Calculations on Al-V co-doped m-ZrO₂ (P21/c), 3.12 cat% Al and 3.12 cat% V (relaxed lattice parameters and positions (zero stress), one Zr₃₀AlVO₆₄ SQS, no configurational averaging) with r2SCAN+rVV10 yield a mean Born effective charge of Al of 3.52 e, a mean Born effective charge of Zr of 5.31 e, a mean Born effective charge of V of 5.49 e and a mean Born effective charge of O of -2.63 e.